{"formula": "cubic CsI", "sg": "Fm-3m", "case": "+1% equibiaxial strain in (111)", "xc": "HSE06@PBE", "computed min. direct gap [eV]": 4.909, "experimental value": "unstrained CsI (CsCl type, Pm-3m): band gap 6.1 eV"}